Calculated properties

| Formula | Space group | System | Theory | Calculated E_gap [eV] | observed |
|---|---|---|---|---|---|
| monoclinic K3Ag2AuAs2 | C2/m | (001) biaxial strain, ε = -1.2% | HSEsol | 1.39 | - |
| rhombohedral Pd3Cu2AgIn2 | R3m | lattice fixed to that of Pd3Au2AgIn2 | HSE06 | 0.00 | - |
| rhombohedral ScSiSe3 | R-3 | (0001) biaxial strain, ε = +4.5% | r2SCAN+D3(BJ) | 1.41 | - |
| Co2Au3In2Bi | Pmm2 | at 12 GPa | r²SCAN | 0.00 | - |
| monoclinic In2O3 (diindium trioxide) | C2/m | - | GW (G0W0@r2SCAN) | 1.62 | In2O3 (cubic, Ia-3): band gap 2.8 eV |
| trigonal HfZrNi4 | P-3m1 | - | HISS | 0.00 | - |
| monoclinic Lu6Se5 | C2/m | lattice fixed to that of Sc6Se5 | HSE06 | 0.00 | - |
| InFeB2O6 | R-3 | spins 120° spiral | HSE06 | 3.65 | - |
| stannite Cu2ZnSiTe4 | I-42m | (110) biaxial strain, ε = +3% | HSE06 | 0.74 | unstrained Cu2ZnSiTe4 (stannite, I-42m): band gap 1.47 eV (300 K, direct) |
| rhombohedral Cs2InBiI6 | R3 | lattice fixed to that of Rb2InBiI6 | HSE12s | 1.04 | - |
| tetragonal LaScRh2Te2 | P-4m2 | - | HSE06 | 0.91 | - |
| tetragonal Ta2Ni2AlIn | P-4m2 | - | HSE06 | 0.24 | - |
| monoclinic ScCrW4 | Cm | at 6 gigapascals | HSE12 | 0.00 | - |
| triclinic Pb2Cd2SnSe5 | P-1 | P-1 configuration, 50% heteroatomic pairs | r²SCAN | 0.55 | - |
| monoclinic WAlO4 | C2/m | +3% biaxial strain in (100), no Poisson relaxation | DD-r2SCANH | 2.56 | - |
| rhombohedral BeCd6Te7 | R3 | lattice fixed to that of BeHg6Te7 | HSE06 | 1.80 | - |
| CaMgCu4O6 | Pmm2 | - | HSE06 | 0.00 | - |
| rhombohedral Hg3Cd2S5 | R3m | - | HSE06 | 0.88 | - |
| orthorhombic ZrTaMo2S8 | Pmm2 | (010) biaxial strain, ε = +1% | HSE06 | 0.00 | - |
| C10H10Cl4N2Pt | C2/m | at 3 GPa | rVV10 | 0.87 | - |
| orthorhombic CSe | Pnma | at 1 gigapascals | MS-PBEl | 2.76 | - |
| cubic Nb6MnIn | Pm-3 | - | HSE06 | 0.00 | - |
| monoclinic AgInS2O8 | C2/m | - | r2SCAN0 | 5.33 | - |
| trigonal MnN2O2 | P-3m1 | - | CAM-B3LYP | 6.70 | - |
| rhombohedral K2ScTlCl6 | R3 | - | r2SCANh | 4.71 | - |
| CsLi2AsO4 | I-42m | - | HSE06 | 5.33 | - |
| monoclinic InGaB4As6 | Cm | -2% strain applied along the [001] axis | PBE0 | 1.46 | - |
| rhombohedral Hf2Zr2C3O | R-3m | at 15 gigapascals | HISS+SOC | 0.00 | - |
| orthorhombic Al4N2AsSb | Pmm2 | (100) biaxial strain, ε = -2% | r²SCAN | 0.00 | - |
| Fe2AgGa3 | P4/mmm | no spin | HSE06 | 0.00 | - |
| Ca4Mg2As2BiSb | Cm | -0.5% uniaxial strain along [001] | LDA | 0.93 | - |
| tetragonal BiOI | P4/nmm | - | r2SCAN+SOC | 1.48 | band gap 1.7 eV (tetragonal) |